First-principles data

crystal	system	functional	remark	reaction energy from the separated reactants to the adsorbed products [eV]
pristine Ru(0001)	reaction RuO4 → RuO3* + O* at a full inhibitor layer of HCOOH (bound by HCOOH → CHO2* + ½ H2; 7.6 per nm²), less one molecule per cell,, in-plane cell area 1.57 nm²	optB88-vdW//r²SCAN+rVV10	not checked against measurements; the inhibitors move aside, over an unknown barrier	-1.77